First-principles data

[r²SCAN] the CsCl-type RuAl(110) / 3 atomic planes of Ta-terminated rock-salt TaN(111) / CsCl-type RuAl(110) junction, listed from the bottom up, matched at 8:12:8 surface cells, strained by up to 3%, each crystal's close-packed rows turned from the last one's by 7° then 7° (remark: this method missed its lab check; an idealized interface; it has moments that may be an artifact): work of adhesion (between the TaN and the upper RuAl) = 5.31 J/m²
[PBEsol] Cu(001) / Rh(001) heterojunction, both fcc, listed from the bottom up, coherent, strained by up to 3.1%, close-packed rows parallel (remark: the same calculation in r2SCAN missed its lab check; an idealized interface): work of adhesion (between the lower Cu and the upper Rh) = 4.47 J/m²
[RPBE] the hcp Ru(0001) / CsCl-type ScAl(110) junction, listed from the bottom up, matched at 10:4 surface cells, strained by up to 0.9%, each crystal's close-packed rows turned from the last one's by 6° (remark: the same calculation in r2SCAN missed its lab check; an idealized interface): work of adhesion (between the lower Ru and the upper ScAl) = 3.50 J/m²
[PBEsol] D022 Al3Ti(112) / 7 atomic planes of Ta-terminated rock-salt TaN(111) / D022 Al3Ti(112) junction, stack listed bottom to top, 3:10:3 surface unit cells, maximum strain 1.5%, twist between close-packed rows of successive crystals 28° then 28°, leads aligned (remark: the same calculation in r2SCAN missed its lab check; an idealized interface): work of adhesion (between the TaN and the upper Al3Ti) = 4.08 J/m²
[RPBE] hcp Ru(0001) / 2 atomic planes of bcc Mo(110) / hcp Ru(0001) junction, films in order from the bottom, supercell of 15/14/15 surface cells, strained ≤ 1.8% to match, close-packed rows of each film at 11° then 11° to those of the film below (remark: the same calculation in r2SCAN missed its lab check; an idealized interface): work of adhesion (between the Mo and the upper Ru) = 4.21 J/m²
[PBEsol] interface of fcc Cu(111) with overlying hcp Ru(0001), lower crystal first, 13:12 ratio of surface cells, max. strain 1.4%, 16° between close-packed directions of adjacent crystals (remark: the same calculation in r2SCAN missed its lab check; an idealized interface): work of adhesion (between the lower Cu and the upper Ru) = 3.56 J/m²
[r²SCAN] the bcc Mo(110) / 4 atomic planes of rock-salt HfN(001) / bcc Mo(110) junction, listed from the bottom up, matched at 7:5:7 surface cells, strained by up to 1.7%, each crystal's close-packed rows turned from the last one's by 9° then 9° (remark: this method missed its lab check; an idealized interface): work of adhesion (between the HfN and the upper Mo) = 2.67 J/m²
[PBEsol] the hcp Ru(0001) / L12 Al3Li(111) junction, listed from the bottom up, matched at 4:1 surface cells, strained by up to 2.3%, close-packed rows parallel (remark: the same calculation in r2SCAN missed its lab check; an idealized interface): work of adhesion (between the lower Ru and the upper Al3Li) = 4.51 J/m²
[PBEsol] bcc Mo(110) / Y-terminated CrB-type YSi(010) junction, lower crystal first, 14:6 ratio of surface cells, max. strain 1.2%, 6° between close-packed directions of adjacent crystals (remark: the same calculation in r2SCAN missed its lab check; an idealized interface): work of adhesion (between the lower Mo and the upper YSi) = 2.34 J/m²
[RPBE] coincidence interface of W(110) with Al-terminated α-Al2O3(0001), commensurate 11:4 interface supercell, rotated 7.1°, Al2O3 strained 3%/-3.4% (remark: the same calculation in r2SCAN missed its lab check; an idealized interface; the partner is strained, as a thick film wouldn't be): work of adhesion = 0.99 J/m², work of separation (each face keeping its interfacial atoms) = 1.72 J/m²
[RPBE] WSi2(110)/TaN(111)/WSi2(110) trilayer (C11b WSi2, 7 atomic layers of N-terminated rock-salt TaN), films in order from the bottom, supercell of 3/7/3 surface cells, strained ≤ 3.4% to match, close-packed rows of each film at 19° then 19° to those of the film below (remark: the same calculation in r2SCAN missed its lab check; an idealized interface; a layer is distorted or partly rebuilt; a lower structure may exist): work of adhesion (between the lower WSi2 and the TaN) = 1.82 J/m², work of adhesion (between the TaN and the upper WSi2) = 0.79 J/m²
[PBEsol] hcp Ru(0001) / B20 CoSi(001) junction, lower crystal first, 15:5 ratio of surface cells, max. strain 1.2%, 3° between close-packed directions of adjacent crystals (remark: the same calculation in r2SCAN missed its lab check; an idealized interface): work of adhesion (between the lower Ru and the upper CoSi) = 4.03 J/m²
[PBEsol] Mo2N (fcc metal with ordered N in half of its octahedral holes)(001) / hcp Ru(0001) junction, lower crystal first, 6:17 ratio of surface cells, max. strain 1.8%, 4° between close-packed directions of adjacent crystals (remark: the same calculation in r2SCAN missed its lab check; an idealized interface): work of adhesion (between the lower Mo2N and the upper Ru) = 3.83 J/m²
[r²SCAN] coincidence interface of Rh(111) with β-Si3N4(0001), commensurate 25:3 interface supercell, rotated 30°, Si3N4 strained 2%/2% (remark: this method missed its lab check; an idealized interface): work of adhesion = 2.50 J/m²
[r²SCAN] Ir(111) (fcc)/NiAl(110) (CsCl-type) contact, ordered bottom → top, 13:7 lateral supercell, strained ≤1.4%, close-packed directions in parallel (remark: this method missed its lab check; an idealized interface): work of adhesion (between the lower Ir and the upper NiAl) = 4.28 J/m²
[PBEsol] the bcc Mo(110) / fluorite AuAl2(110) junction, listed from the bottom up, matched at 4:1 surface cells, strained by up to 2.4%, close-packed rows parallel (remark: the same calculation in r2SCAN missed its lab check; an idealized interface): work of adhesion (between the lower Mo and the upper AuAl2) = 3.71 J/m²
[RPBE] fcc Rh(111)/TaN(111)/fcc Rh(111) junction with 11 atomic layers of Ta-terminated rock-salt TaN, stack listed bottom to top, 4:3:4 surface unit cells, maximum strain 0.1%, twist between close-packed rows of successive crystals 30° then 30°, leads twinned (remark: the same calculation in r2SCAN missed its lab check; an idealized interface; a lower structure may exist): work of adhesion (between the TaN and the upper Rh) = 5.13 J/m²
[vdW-DF-cx] B20 CoSi(001) / one sheet of graphene / B20 CoSi(001) junction, bottom-up order, 4:15:4 commensurate surface cells, strain magnitude ≤ 1.5%, twist of 7° then 7° between successive close-packed rows, sheet zigzag rows taken as its close-packed rows (remark: the same calculation in r2SCAN missed its lab check; an idealized interface; a lower structure may exist): work of adhesion (between the graphene and the upper CoSi) = 0.48 J/m²
[RPBE] Os2Al3-type Ru2Al3(110) / Ta-terminated rock-salt TaN(111) (7 atomic planes) / Os2Al3-type Ru2Al3(110) junction, films in order from the bottom, supercell of 4/15/4 surface cells, strained ≤ 3.2% to match, close-packed rows of each film at 11° then 11° to those of the film below (remark: the same calculation in r2SCAN missed its lab check; an idealized interface): work of adhesion (between the TaN and the upper Ru2Al3) = 3.96 J/m²
[r²SCAN] D022 Al3Nb(112) / 4 atomic planes of hcp Ru(0001) / D022 Al3Nb(112) junction, stack listed bottom to top, 3:13:3 surface unit cells, maximum strain 2.7%, twist between close-packed rows of successive crystals 19° then 19°, leads aligned (remark: this method missed its lab check; an idealized interface): work of adhesion (between the Ru and the upper Al3Nb) = 4.00 J/m²
[r²SCAN] the N-terminated rock-salt TaN(111) / bcc Mo(110) junction, listed from the bottom up, matched at 5:6 surface cells, strained by up to 0.7%, each crystal's close-packed rows turned from the last one's by 19° (remark: this method missed its lab check; an idealized interface): work of adhesion (between the lower TaN and the upper Mo) = 2.52 J/m²
[RPBE] bcc W(110)/Ti-terminated rocksalt TiN(111)/bcc W(110) heterostructure with a TiN thickness of 7 atomic planes, ordered bottom → top, 10:9:10 lateral supercell, strained ≤1.3%, close-packed directions in parallel (remark: the same calculation in r2SCAN missed its lab check; an idealized interface): work of adhesion (between the TiN and the upper W) = 4.78 J/m²
[r²SCAN] hcp Ru(0001)/CsCl-type NiAl(110) interface, ordered bottom → top, 13:7 lateral supercell, strained ≤1.1%, close-packed directions in parallel (remark: this method missed its lab check; an idealized interface): work of adhesion (between the lower Ru and the upper NiAl) = 4.10 J/m²
[vdW-DF-cx] bcc Mo(110) / one sheet of graphene / bcc Mo(110) junction, bottom-up order, 6:8:6 commensurate surface cells, strain magnitude ≤ 2.3%, twist of 7° then 7° between successive close-packed rows, sheet zigzag rows taken as its close-packed rows (remark: the same calculation in r2SCAN missed its lab check; an idealized interface; a layer is distorted or partly rebuilt): work of adhesion (between the graphene and the upper Mo) = 1.50 J/m²